First-principles data

Calculations on MoO2Cl2 adsorbed on a full inhibitor layer of (dimethylamino)trimethylsilane (bound by SiMe3(NMe2) → SiC3H9* + C2H6N*; 1.2 per nm²) on (110)-oriented W with a (2×1) superstructure of O in threefold hollows (one O per two surface W atoms) (simulation cell cross-section 1.70 nm²) with rev-vdW-DF2//r²SCAN+rVV10 (remark: not checked against measurements) yield an energy change on adsorption of the intact molecule (negative if bound) of -1.72 eV.
Calculations on Mo(CO)6 adsorbed on a full inhibitor layer of 3-hexyne (bound by hexyne → C6H9* + ½ H2; 2.8 per nm²) on clean (100)-oriented TiN surface (simulation cell cross-section 1.78 nm²) with optB88-vdW//r²SCAN+rVV10 (remark: not checked against measurements; its electronic state is in doubt) yield an energy change on adsorption of the intact molecule (negative if bound) of -0.63 eV.
With rev-vdW-DF2//r²SCAN+rVV10, we obtain for bis(cyclopentadienyl)ruthenium adsorbed on a-HfO<sub>2</sub> with 6.7 F/nm² (simulation cell cross-section 1.19 nm²) (remark: not checked against measurements; one patch of a glass that a learned potential made; the slab has a lower form) an energy change on adsorption of the intact molecule (negative if bound) of -0.86 eV.